Simulation summary

the gas-phase ligand exchange Pt(MeCp)(CH3)3 + AlH(CH3)2 → PtH(MeCp)(CH3)2 + Al(CH3)3 was studied in transition-state theory with Eckart tunneling on r2SCAN-D4//ωB97X-D3(BJ) (remark: not checked against measurements), where its log10 of the rate constant in cm³ molecule⁻¹ s⁻¹ (100 °C, high-pressure limit) equals -20.3, its log10 of the rate constant in cm³ molecule⁻¹ s⁻¹ (200 °C, high-pressure limit) equals -19.4, its log10 of the rate constant in cm³ molecule⁻¹ s⁻¹ (300 °C, high-pressure limit) equals -18.8 and its log10 of the rate constant in cm³ molecule⁻¹ s⁻¹ (400 °C, high-pressure limit) equals -18.4.
Within r2SCAN meta-GGA, a Zn atom (neighbours O at 1.91, 2.00, 2.03 and 2.43 Å; H at 1.81 Å; nearest metal Ga at 2.98 Å; 1.81 Å from the defect) at interstitial H (charge 0; as H on metal; nearest metals Zn at 1.8 Å, Zn at 2.3 Å, Zn at 2.3 Å, Ga at 2.3 Å and Ga at 2.5 Å) in amorphous mixed oxide of indium, gallium and zinc in the atomic proportions 4:1:1 (remark: a learned potential made the glass; the structure isn't a minimum in HSE06; this form is never the stable one in HSE06) is found to have a net s spin on the atom (in its PAW sphere) of 0.006 electrons, a net p spin on the atom (in its PAW sphere) of 0.021 electrons and a net d spin on the atom (in its PAW sphere) of 0.043 electrons.